Calculations on sodium selenide (Na<sub>2</sub>Se<sub>2</sub>) in P6<sub>3</sub>/mmc, no. 194 with r2SCAN with spin–orbit coupling (remark: The undoped crystal's own electrons and holes change the coefficient by 10 μV/K or more up to 10¹⁸ per cm³ at 600 K and up to 10¹⁹ at 900 K, and the second set's often at heavier doping and lower temperature too. Those values, of which some even have their sign reversed, hang on the gap, and on giving electrons and holes the same relaxation time. r2SCAN usually makes a gap too narrow. HSE06 gives these bands a gap of 1.27 eV) yield a S<sub>undoped</sub>(600 K) of -358 uV/K and a S<sub>undoped</sub>(900 K) of -234 uV/K.
With r2SCAN meta-GGA, we obtain for La<sub>2</sub>NHTe in I-4m2, no. 119 (T = 300 K) a frequency at 50% cumulative lattice thermal conductivity of 61 cm-1 and a frequency at 90% cumulative lattice thermal conductivity of 119 cm-1.